Calculated properties

At the rVV10 level, C14H16N2Se6 (space group P-1) (at 4 GPa) shows an average electron effective mass of 1.53 m₀.
At the r2SCAN level, NaLiGeTeO6 (space group R3) (+2% isotropic strain within the (0001) plane) shows an average electron effective mass of 0.48 m₀.
At the PBEsol level, a 2D sheet of MoSSe (remark: doubtful) shows an average electron effective mass of 0.52 m₀.
At the MVS level, La2STeH2 (space group P-3m1) (+1% uniaxial deformation along [1-100]) shows an average electron effective mass of 0.40 m₀.
According to PBEsol, Ga4AlInN6 (space group R3) has an average electron effective mass of 0.17 m₀.
According to mBJ, ordered Sn0.5Si0.5O2 (space group P312) has an average electron effective mass of 0.87 m₀.
At the PBEsol level, Sr2P2O5 (space group Immm) (remark: doubtful: the gap is so narrow that the bands may be inverted) shows an average electron effective mass of 1.51 m₀.
According to r2SCAN, Ca2CuInO3S (space group P4/nmm) has an average electron effective mass of 0.27 m₀.